First-principles data

Hf2Nb2CN2(100) slab (Imm2), 11.0 Å thick film by r2SCAN+SOC → density of states within about 0.2 eV of the Fermi level 0.416 states/eV per atom
Ti-Ni-Ga compound Ti2Ni2Ga (P4/mbm), (100) surface plane, 10.0 Å thick film by DFT (PBEsol) → density of states within about 0.2 eV of the Fermi level 1.058 states/eV per atom
zirconium indium nitride Zr2InN (R-3m), (11-20) surface plane, 6.5 Å thick film by HSE12s → density of states within about 0.2 eV of the Fermi level 0.468 states/eV per atom
Sc-Nb-Ru-Rh compound ScNbRuRh (F-43m), (110) surface plane, 11.2 Å thick film by r2SCAN meta-GGA → density of states within about 0.2 eV of the Fermi level 0.638 states/eV per atom
Cr-Mn compound Cr5Mn (C2/m) by HISS → density of states within about 0.2 eV of the Fermi level 0.472 states/eV per atom
Y2Sc3 (I4/mmm) by AM05 → density of states within about 0.2 eV of the Fermi level 1.754 states/eV per atom
Hf-Nb-Pd compound HfNbPd, (100) film, ca. 8 Å thick, in the ordered crystal's own setting by r2SCAN meta-GGA → density of states within about 0.2 eV of the Fermi level 0.800 states/eV per atom
Ti-Nb-Mo-Co compound TiNbMoCo (Imm2) by SCAN+rVV10 → density of states within about 0.2 eV of the Fermi level 1.061 states/eV per atom, mean Fermi velocity 3.005 10⁵ m/s
Hf-Zr-Mn compound Hf3Zr2Mn (Cmmm) by DFT-LDA → density of states within about 0.2 eV of the Fermi level 0.692 states/eV per atom
Ba-Pt compound Ba2Pt3 (Cmce) by r2SCAN meta-GGA → density of states within about 0.2 eV of the Fermi level 0.295 states/eV per atom
La-In-Ga compound La2InGa (Fm-3m), (110) surface plane, 8.1 Å thick film by v2-sregTM → density of states within about 0.2 eV of the Fermi level 1.248 states/eV per atom
yttrium zirconium nitride YZr2N3 (I4/mmm) by HSE06 hybrid DFT → density of states within about 0.2 eV of the Fermi level 0.209 states/eV per atom
aluminum silicide Al5Si (P-62m), (10-10) surface plane, 12.7 Å thick film by r2SCAN+rVV10 (remark: doubtful) → density of states within about 0.2 eV of the Fermi level 0.398 states/eV per atom
Ca-Ti-Ir compound CaTi2Ir3 (P4/mmm) by DFT (PBEsol) → density of states within about 0.2 eV of the Fermi level 0.544 states/eV per atom, shear modulus (Hill average) 73.71 GPa, Young's modulus (Hill average) 191.1 GPa, elastic constant C11 264.6 GPa, elastic constant C12 77.04 GPa, elastic constant C13 114.7 GPa
La3Cu (Imm2), (100) surface, 3.6 Å film by HSE06 hybrid DFT → density of states within about 0.2 eV of the Fermi level 0.865 states/eV per atom
L12 Pt3In (Pm-3m), (311) surface, 6.0 Å film by HSE06 hybrid DFT → density of states within about 0.2 eV of the Fermi level 0.484 states/eV per atom